Calculated properties

Crystal & System & Theory & Remark & Core-level Si 2p3/2 binding energy (from the vacuum level of the adsorbate-free surface, calibrated to one measured line) [eV] \\
\hline
amorphous InGaZnO$_{4}$ surface at a coverage of 6.9 OH per nm² & Si atom (in C3H9Si; bonded to 3 C, and to O of the surface) of reacted SiMe3Cl (split into C3H9Si (on O) and Cl (on In)), coverage 0.86 per nm² & r2SCAN ΔSCF on r2SCAN+rVV10 geometries & its lab check passed, but had no case like this; one small patch, and a learned potential made the glass; the surface is metastable, as it has a lower form; other products may be lower & 106.14 \\